Calculated properties

DFT-HSE06 run on c-diindium trioxide, indium monovacancy adjacent to gallium substituting for indium (VIn–GaIn), charge 0, spin 1/2, on the In site with 6 O at a mean 2.19 Å and the In site with 6 O at a mean 2.19 Å, about C1 symmetry, nucleus: In with 6 O at 2.09 to 2.49 Å, 2.49 Å from the atom with the most spin (remark: the isotropic part lacks core polarization) finished: A_iso(¹¹⁵In) = -30.6 MHz, ¹¹⁵In anisotropic HF coupling A_aniso (A∥ = A_iso + 2A_aniso) = 0.62 MHz